Calculations on Mg4Ir7Si6 (space group Im-3m) with DFT (r2SCAN) yield a K_0 of 189 GPa.
Calculations on LaHfPt (space group P4/nmm) with DFT (r2SCAN) yield a theoretical E_gap of 0.00 eV.